DFT results

crystal  space group  system  theory  remark  result
MoNbS3Se  P3m1, #156  [11-20] axis strained uniaxially by +1.5%  LDA (VWN)  -  density of states within about 0.2 eV of the Fermi level 0.490 states/eV per atom
Cs4Pt2S2TeSe  Cm  -  rMGGAC  doubtful  electron effective mass 1.06 m_e
CdZn2Se2Te  Cmc21  -  SOGGA11-X  -  calculated band gap 3.74 eV
Cu4SnBi  F-43m  -  PET-MAD-S 1.6 (machine-learned potential)  -  shear modulus (Hill average) 16.26 GPa; Young's modulus (Hill average) 46.05 GPa; elastic constant C11 102.3 GPa; elastic constant C12 86.54 GPa; elastic constant C44 26.28 GPa; Poisson's ratio (Hill average) 0.416
InGa2AlN2As2  Pm  at 6 GPa  DFT-r2SCAN  -  lowest optical phonon at the zone centre (negative if imaginary) 50.96 cm⁻¹
CuGe2Bi3  Imm2, #44  -  r2SCAN+SOC  doubtful: it includes the strain energy of another functional's geometry  formation energy 0.26 eV/atom
Mg4VPAs6  Cm  -  DFT-PBEsol  -  volume 24.5 Å³/atom
AuC2N3  Cmcm, #63  -  DSH  -  calculated smallest direct gap 4.850 eV
SrIn2I4  C2/m  -  DFT-HSE06  -  calculated band gap 2.78 eV
Ga4Au4ZrHfBa2  Imm2, #44  -  DFT-HSE06  -  calculated band gap 0.00 eV
ZnNi2Si2  I4/mmm  -  DFT-HSE06  doubtful: it includes the strain energy of another functional's geometry  formation energy -0.13 eV/atom
AuNa4IBrCl  P2/m, #10  -  DFT-PBEsol  -  electron effective mass 0.32 m_e
Sc2SiGeO7  Cm, #8  -1.5% (001) biaxial strain  MN12-SX  -  calculated band gap 6.78 eV
MgBe5S2Te4  P3m1  +3% uniaxial strain along [0001], other dimensions held  TPSSh  -  calculated smallest direct gap 1.534 eV; energy relative to the unstrained cell 7.909 meV/atom; uniaxial stress, positive in tension 3.930 GPa
WRb3O3F3  R3, #146  -  DFT-r2SCAN  -  lowest optical phonon at the zone centre (negative if imaginary) 53.65 cm⁻¹; mean electronic relative permittivity 2.410; long-wavelength refractive index (mean over directions) 1.552; birefringence (extraordinary less ordinary index) -0.058
Sc2AsPSe8  P1, #1  -  MVS  doubtful  hole mass (harmonic mean over directions) 0.609 m_e
SnInPd6  Fm-3m, #225  -  GAM  -  density of states within about 0.2 eV of the Fermi level 0.627 states/eV per atom
Sn3Ge4  R-3m  -  DFT-r2SCAN  metallic, and in good metals electrons carry most of the heat; the lattice part leaves out scattering by electrons, so may be too high  lowest optical phonon at the zone centre (negative if imaginary) 27.60 cm⁻¹; mean lattice thermal conductivity at 300 K 21.49 W/(m K); lattice thermal conductivity across the c axis at 300 K 23.34 W/(m K); lattice thermal conductivity along the c axis at 300 K 17.78 W/(m K); mean lattice thermal conductivity at 300 K with a single isotope of each element 23.25 W/(m K)
Sc2Se  P-3m1, #164  -  DFT-PBEsol  -  density of states within about 0.2 eV of the Fermi level 1.148 states/eV per atom; mean Fermi velocity 1.905 10⁵ m/s; Drude plasma energy (mean over directions) 2.402 eV; Drude plasma energy (in the basal plane) 2.311 eV; Drude plasma energy (along c) 2.574 eV; resistivity times mean free path, ρλ (mean over directions) 20.55 10⁻¹⁶ Ω m²
VHfTaC3  P-3m1  -  DFT-r2SCAN  -  volume 10.8 Å³/atom
ZnCdGeSe4  I-4, #82  [100] axis strained uniaxially by +1.2%  PET-MAD-S 1.6+D3(BJ) (machine-learned potential)  -  energy relative to the unstrained cell 0.449 meV/atom; uniaxial stress, positive in tension 0.432 GPa
MoNbCN  R3m, #160  under an applied pressure of 10 GPa  rMS-RPBEl  -  volume 10.5 Å³/atom
Al3NiTi2  P3m1, #156  lattice fixed to that of Ti2AgAl3  DFT-r2SCAN  -  lowest optical phonon at the zone centre (negative if imaginary) 47.93 cm⁻¹
Z-phase CrNbN  -  [001] axis strained uniaxially by +1%  MACE-MPA-0 (machine-learned potential)  -  lowest optical phonon at the zone centre (negative if imaginary) 118.7 cm⁻¹